Calculated properties

CH₃CH₂I* dissociation to C₂H₅* and I* on Ir(111) with 1.9 preadsorbed methylcyclopentadienyl groups per nm², periodic surface cell of 1.61 square nanometres
functional: rev-vdW-DF2
remark: further bonds break past the saddle
transition-state C–I bond length for the bond being broken: 2.84 Å
TS imaginary mode frequency with a frozen slab (absolute value): 155 cm⁻¹
net Bader charge of the adsorbate at the transition state: 0.05 e
zero-point vibrational energy correction to the forward reaction barrier: -0.15 eV